DFT results

At the DFT-r2SCAN level, RuSi (Pm-3m, #221) (stretched along [221], otherwise unconstrained) (remark: not checked against measurements; in r2SCAN an instability sets in before the peak) shows an engineering strain corresponding to the ideal tensile strength of 22.5 %. At the DFT-PBEsol level, TaN (P-62m) (ε-phase structure, in tension along [2-1-10], other stresses relaxed) (remark: not checked against measurements) shows an engineering strain corresponding to the ideal tensile strength of 20.5 %. At the DFT-r2SCAN level, GaSb (F-43m, #216) (stretched along [110], otherwise unconstrained) (remark: not checked against measurements) shows an engineering strain corresponding to the ideal tensile strength of 22.5 %. At the RPBE level, AsIn (F-43m, #216) (stretched along [211], otherwise unconstrained) (remark: not checked against measurements) shows an engineering strain corresponding to the ideal tensile strength of 17.5 %. At the DFT-PBEsol level, HfSi₂ (Cmcm, #63) (C49 (axes c < a < b), relaxed uniaxial tension in the [010] direction) (remark: not checked against measurements) shows an engineering strain corresponding to the ideal tensile strength of 21.4 %. At the RPBE level, AlCTi₂ (P6₃/mmc, #194) (MAX-phase structure under uniaxial tensile stress along [0001], lateral and shear stresses relaxed to zero) (remark: not checked against measurements) shows an engineering strain corresponding to the ideal tensile strength of 22.5 %. According to DFT-r2SCAN, Ge₃N₄ (P6₃/m, #176) (isostructural with β-Si₃N₄, [10-10] tensile strain under uniaxial stress conditions) (remark: not checked against measurements; the crystal gives way abruptly) has an engineering strain corresponding to the ideal tensile strength of 22.5 %. According to DFT-r2SCAN, Sn (I41/amd) (white-tin-type structure, in tension along [001], other stresses relaxed) (remark: not checked against measurements; in r2SCAN an instability sets in before the peak) has an engineering strain corresponding to the ideal tensile strength of 15 %. According to DFT-PBEsol, MoSi₂ (P6₂22, #180) (C40-type, [2-1-10] tensile loading, transverse and shear stresses relaxed) (remark: not checked against measurements; treated as a metal, though r2SCAN gives it a small gap) has an engineering strain corresponding to the ideal tensile strength of 17.5 %. At the DFT-r2SCAN level, AlN (F-43m) (in tension along [110], other stresses relaxed) (remark: not checked against measurements) shows an engineering strain corresponding to the ideal tensile strength of 18.6 %. According to DFT-r2SCAN, CdSe (P6₃mc, #186) (hexagonal wurtzite, tensile loading parallel to [10-10], cell otherwise free to deform) (remark: not checked against measurements) has an engineering strain corresponding to the ideal tensile strength of 19.3 %. At the DFT-r2SCAN level, W5Si3 (I4/mcm) (W5Si3-type structure, in tension along [100], other stresses relaxed) (remark: not checked against measurements) shows an engineering strain corresponding to the ideal tensile strength of 17.5 %. At the DFT-PBEsol level, Y2O3 (Ia-3) (bixbyite-type structure, in tension along [100], other stresses relaxed) (remark: not checked against measurements; the structure may change to another form before the highest stress; in r2SCAN an instability sets in before the peak) shows an engineering strain corresponding to the ideal tensile strength of 22.2 %. At the DFT-r2SCAN level, AlRh (Pm-3m, #221) (stretched along [110], otherwise unconstrained) (remark: not checked against measurements; in r2SCAN an instability sets in before the peak) shows an engineering strain corresponding to the ideal tensile strength of 25 %. According to DFT-r2SCAN, HfB2 (P6/mmm) (AlB2-type structure, in tension along [10-10], other stresses relaxed) (remark: not checked against measurements) has an engineering strain corresponding to the ideal tensile strength of 11.3 %. At the RPBE level, FeAl (Pm-3m) (in tension along [100], other stresses relaxed) (remark: not checked against measurements; in r2SCAN an instability sets in before the peak) shows an engineering strain corresponding to the ideal tensile strength of 15 %. According to RPBE, Pd (Fm-3m, #225) (stretched along [100], otherwise unconstrained) (remark: not checked against measurements; in r2SCAN an instability sets in before the peak) has an engineering strain corresponding to the ideal tensile strength of 35 %. At the DFT-PBEsol level, CSi (P6₃mc, #186) (hexagonal wurtzite, tensile loading parallel to [0001], cell otherwise free to deform) (remark: not checked against measurements) shows an engineering strain corresponding to the ideal tensile strength of 15 %.